Calculated properties

Crystal & System & Theory & Remark & Thermochemical onset at 0 K [eV] \\
\hline
gas-phase dissociative ionization e⁻ + TiMeCl3 → TiMeCl2⁺ + Cl + 2 e⁻ & - & CCSD(T)//ωB97X-D3(BJ) & not checked against measurements; some of this molecule's thresholds have a large triples correction & 12.51 \\
the gas-phase dissociative ionization e⁻ + BMe(NMe3) → B(NMe3)⁺ + CH3 + 2 e⁻ & - & B2GP-PLYP-D3(BJ)//ωB97X-D3(BJ) & not checked against measurements & 8.63 \\
the gas-phase dissociative ionization e⁻ + GaMe2(CH2tBu) → GaMe2 + CH2tBu⁺ (rearranged) + 2 e⁻ & - & B2GP-PLYP-D3(BJ)//ωB97X-D3(BJ) & not checked against measurements & 9.56 \\
gas-phase dissociative ionization e⁻ + ZnMe(OSiMe3) → Zn(OSiMe3) + CH3⁺ + 2 e⁻ & - & r²SCAN-D4//ωB97X-D3(BJ) & not checked against measurements & 13.22 \\
the gas-phase dissociative ionization e⁻ + C2H3F → CH2=CF⁺ + H + 2 e⁻ & parent molecule: fluoroethylene & B2GP-PLYP-D3(BJ)//ωB97X-D3(BJ) & this method's mean absolute error is over its lab check's limit & 13.50 \\
gas-phase dissociative ionization e⁻ + tBuI → CH3CICH3⁺ + CH3 + 2 e⁻ & parent molecule: tert-butyl iodide & CCSD(T)//ωB97X-D3(BJ) & - & 10.86 \\
gas-phase dissociative ionization e⁻ + Sb2 → Sb⁺ + Sb + 2 e⁻ & parent molecule: diantimony & r²SCAN-D4//ωB97X-D3(BJ) & not checked against measurements; an atom's spin-orbit lowering may be too small & 11.60 \\
gas-phase dissociative electron attachment e⁻ + BCl3(SMe2) → BCl2(SMe2) + Cl⁻ & - & CCSD(T)//ωB97X-D3(BJ) & not checked against measurements & 1.24 \\
gas-phase dissociative electron attachment e⁻ + YCl2(OEt) → YCl(OEt)⁻ + Cl & - & PBE0-D3(BJ)//ωB97X-D3(BJ) & not checked against measurements & 4.22 \\
the gas-phase dissociative electron attachment e⁻ + ZrMeF → ZrF⁻ + CH3 & - & r²SCAN-D4//ωB97X-D3(BJ) & not checked against measurements; a ground state's spin is unsure & 2.12 \\
gas-phase dissociative ionization e⁻ + Si(NMe2)2(OEt) → Si(NMe2)2⁺ + OEt + 2 e⁻ & - & B2GP-PLYP-D3(BJ)//ωB97X-D3(BJ) & not checked against measurements; a structure keeps a stray imaginary mode & 10.31 \\
the gas-phase dissociative ionization e⁻ + GeHI → GeH⁺ + I + 2 e⁻ & - & r²SCAN-D4//ωB97X-D3(BJ) & not checked against measurements & 10.87 \\
gas-phase dissociative ionization e⁻ + TiCl3(OSiMe3) → TiCl3⁺ + OSiMe3 + 2 e⁻ & - & PBE0-D3(BJ)//ωB97X-D3(BJ) & not checked against measurements & 13.66 \\
EI fragmentation Ru(CO)4(PH3) + e⁻ → [CO]⁺ + Ru(CO)3(PH3) + 2e⁻ (gas phase) & - & PBE0-D3(BJ)//ωB97X-D3(BJ) & not checked against measurements & 15.47 \\
gas-phase electron-impact dissociative ionization TiF + e⁻ → F⁺ + Ti + 2e⁻ & - & r²SCAN-D4//ωB97X-D3(BJ) & not checked against measurements; a ground state's spin is unsure & 24.09 \\
gas-phase dissociative electron attachment e⁻ + ZrMeCl3 → ZrCl3 + CH3⁻ & - & B2GP-PLYP-D3(BJ)//ωB97X-D3(BJ) & not checked against measurements & 3.04 \\
gas-phase dissociative ionization e⁻ + AlMe3(thf) → AlMe2(thf) + CH3⁺ + 2 e⁻ & thf: tetrahydrofuran & B2GP-PLYP-D3(BJ)//ωB97X-D3(BJ) & not checked against measurements & 13.39 \\
gas-phase dissociative electron attachment e⁻ + PMe3 → PMe2 + CH3⁻ & - & ωB97M-V//ωB97X-D3(BJ) & not checked against measurements & 3.10 \\
gas-phase dissociative ionization e⁻ + AlMeI → AlMe⁺ + I + 2 e⁻ & - & CCSD(T)//ωB97X-D3(BJ) & not checked against measurements & 9.91 \\
the gas-phase dissociative ionization e⁻ + Pb(OH) → Pb⁺ + OH + 2 e⁻ & - & B2GP-PLYP-D3(BJ)//ωB97X-D3(BJ) & not checked against measurements & 9.81 \\
gas-phase dissociative ionization e⁻ + SnMe3(OSiMe3) → SnMe2(OSiMe3) + CH3⁺ + 2 e⁻ & - & PBE0-D3(BJ)//ωB97X-D3(BJ) & not checked against measurements & 12.86 \\
FeOBr + Br⁻ channel of DEA to gaseous FeOBr2 & - & ωB97M-V//ωB97X-D3(BJ) & not checked against measurements; the double hybrid and the other functionals disagree & -1.70 \\
dissociative electron capture by BCl2(NCO) in the gas phase giving BCl2 + NCO⁻ & - & CCSD(T)//ωB97X-D3(BJ) & not checked against measurements & 2.09 \\
gas-phase electron-impact dissociative ionization e + Mo(CO)2 → Mo(CO)⁺ + CO + 2e & - & B2GP-PLYP-D3(BJ)//ωB97X-D3(BJ) & not checked against measurements; a ground state's spin is unsure & 8.38 \\
the gas-phase dissociative electron attachment e⁻ + Ni(MeCp)F → Ni(MeCp) + F⁻ & - & B2GP-PLYP-D3(BJ)//ωB97X-D3(BJ) & not checked against measurements & 1.33 \\
the gas-phase ion-pair formation e⁻ + CFI2 → CI2⁺ + F⁻ + e⁻ & - & ωB97M-V//ωB97X-D3(BJ) & not checked against measurements & 9.23 \\
gas-phase ion-pair dissociation e⁻ + TaO2H → Ta(O)H⁺ + O⁻ + e⁻ & - & r²SCAN-D4//ωB97X-D3(BJ) & not checked against measurements; a ground state's spin is unsure & 13.65 \\
EI fragmentation ZnCl2(C2H4) + e⁻ → [C2H4]⁺ + ZnCl2 + 2e⁻ (gas phase) & - & PBE0-D3(BJ)//ωB97X-D3(BJ) & not checked against measurements & 10.56 \\
appearance of F⁺ from gaseous SnF4(NH3) under electron impact (co-products: SnF3(NH3) + 2 e⁻) & - & ωB97M-V//ωB97X-D3(BJ) & not checked against measurements & 22.18 \\
gas-phase dissociative ionization e⁻ + BHEt → BH + C2H5⁺ + 2 e⁻ & - & B2GP-PLYP-D3(BJ)//ωB97X-D3(BJ) & not checked against measurements & 11.58 \\
gas-phase dissociative ionization e⁻ + TiEt → Ti + C2H5⁺ + 2 e⁻ & - & ωB97M-V//ωB97X-D3(BJ) & not checked against measurements; a ground state's spin is unsure & 9.81 \\
the gas-phase ion-pair formation e⁻ + SOF3 → SOF2⁺ + F⁻ + e⁻ & - & r²SCAN-D4//ωB97X-D3(BJ) & not checked against measurements & 9.92 \\